Calculated properties

When an F atom (in ClF2; bonded to Cl; F-Cl 1.64 Å) of reacted ClF3 (split into ClF2 (on O) and F (on Ti)) on bare (101) surface of anatase TiO$_{2}$ (coverage 0.86 per nm²) is calculated with r²SCAN ΔSCF on r²SCAN+rVV10 geometries (remark: not checked against measurements; other products may be lower; less sure, as electrons probably drifted into a level that the hole pulls down), the E$_{B}$(F 1s) minus mean E$_{B}$ of the 3 F bonded to Cl in gaseous ClF$_{3}$ is -1.06 eV and the ΔE$_{FS}$(F 1s) relative to the mean over 3 F atoms bonded to Cl in gaseous ClF$_{3}$ is -2.09 eV.
We ran r²SCAN on a fluorine–fluorine defect pair (F$_{\mathrm{i}}$–F$_{\mathrm{C}}$) in 4H-SiC (on the quasi-cubic site of C, net spin 0 μB at charge +2 and 1 μB at charge +1) (remark: such energies were too low in their lab check) and found that its vertical PL energy, conduction band electron captured by the defect at q = +2 is 0.61 eV, its vertical optical transition energy for electron ionization at q = +1 is 0.94 eV, its vertical emission energy for radiative hole capture at charge state +1 is 1.67 eV and its vertical hole photoionization energy of the defect in charge state +2 is 1.99 eV.
We ran r²SCAN on HSE06 geometries on a nitrogen–hafnium defect pair (N$_{\mathrm{O}}$–Hf$_{\mathrm{Si}}$) in α-quartz SiO$_{2}$ (charge +1, spin 1, about C1 symmetry, nucleus: O with 1 Si at 1.61 Å and 1 Hf at 1.88 Å, 2.86 Å from the atom with the most spin) (remark: in a test radical the isotropic part was over 25% off the all-electron value) and found that its isotropic ¹⁷O hyperfine constant A$_{iso}$ is -2.34 MHz and its ¹⁷O anisotropic hfi parameter (A∥ − a)/2 is -1.84 MHz.
When a (Si2Ga)≡N• dangling bond near the Si$_{3}$N$_{4}$/polar Al$_{0.25}$Ga$_{0.75}$N interfaces (1.5 Å into the amorphous Si3N4 from interface 1, the metal face, (0001), of Al0.25Ga0.75N against Si3N4, total charge 0, reaction: N-H + H′2 → N-H′ + HH′) is calculated with RPBE (remark: one path at one site in one model; not checked against measurements), the initial state (IS) energy with the noninteracting neutral passivated defect and H$_{2}$ gas molecule as the reference is 1.18 eV, the TS energy vs. isolated neutral passivated site + H$_{2}$(g) is 2.63 eV and the final-state energy E$_{FS}$ measured from the neutral passivated site and gas-phase H$_{2}$ at infinite separation is 1.18 eV.
We ran r²SCAN ΔSCF on r²SCAN+rVV10 geometries on a surface Al atom (bonded to 3 O, and to N of the adsorbate; 0.3 Å above the adsorbate-free surface's top heavy atom) beside intact adsorbed SiH2(NMe2)2 on clean α-Al$_{2}$O$_{3}$(0001) surface (coverage 0.73 per nm²) (remark: its lab check passed, but had no case like this; partly dissociated, with a bond stretched by over 18%; a bond of the surface opens) and found that its Al 2p3/2 chemical shift referenced to the substrate's own Al 2p3/2 line is -0.86 eV, its initial-state Al 2p3/2 chemical shift referenced to the substrate signal is -1.10 eV and its Al 2p3/2 XPS shift due to final-state effects, measured from the substrate's own peak is 0.24 eV.
We ran HSE on F on O's site in amorphous Ga-Zn oxide (Ga:Zn = 1:5) (mean over sites, Fermi level at the conduction band minimum, against ½F2 and ½O2) (remark: a learned potential made the glass; not checked against measurements) and found that its formation energy at charge +1 is -0.60 eV.
We ran DD-r²SCAN on a tin–magnesium defect pair (Sn$_{\mathrm{Hf}}$–Mg$_{\mathrm{Hf}}$) in monoclinic HfO$_{2}$ [P2$_{1}$/c, #14] (in its lowest form at each charge) (remark: not checked against measurements) and found that its lowest principal elastic dipole moment at charge 0 (positive sign: defect expands the lattice) is -6.7 eV, its middle principal value of the elastic dipole tensor P$_{ij}$ at q = 0 (positive = expands the crystal) is -1.9 eV and its highest principal component of the elastic dipole tensor, P$_{max}$ (charge state 0, positive for expansion of the host) is 4.7 eV.
We ran HSE06+D3(BJ)//r²SCAN+rVV10 on a single Cu adatom on monolayer h-BN under 3% of biaxial tension (remark: the same calculation in r2SCAN+rVV10 missed its lab check on metal adatoms) and found that its energy of adsorption from the free atom (negative for stable adsorption) is -0.275 eV.